Calculated properties

According to PBE+D3(BJ), AlB<sub>3</sub>N<sub>4</sub> in No. 44 (under 4 GPa) has a conduction-band effective mass of 0.50 m0.

According to GGA-PBEsol, InAl3Se6 in Cm has a conduction-band effective mass of 0.14 m0.

At the GGA-PBEsol level, famatinite Ga<sub>3</sub>AlAs<sub>4</sub> (+3% strain along the [100] axis, no transverse cell relaxation) shows a conduction-band effective mass of 0.03 m0.

At the GGA-PBE level, In5Al2PAs6 in Imm2 (-1.5% biaxial strain in the (001) plane, other dimensions held) shows a conduction-band effective mass of 0.04 m0.

At the LDA level, orthorhombic SiSe2 in Ibam (+1.5% biaxial strain in the (100) plane) (remark: doubtful: it relaxed to a cell whose proportions differ from the given one's by over 8%) shows a conduction-band effective mass of 0.48 m0.

At the LDA level, GeTiO<sub>3</sub> in No. 221 (remark: doubtful) shows a conduction-band effective mass of 0.27 m0.

According to r²SCAN, Cd<sub>2</sub>Al<sub>3</sub>GaS<sub>8</sub> in No. 5 (+1.5% biaxial strain parallel to (010)) has a conduction-band effective mass of 0.27 m0.

At the GGA-PBEsol level, KLiTa<sub>2</sub>O<sub>6</sub> in No. 146 (under 3 GPa) (remark: doubtful) shows a conduction-band effective mass of 1.49 m0.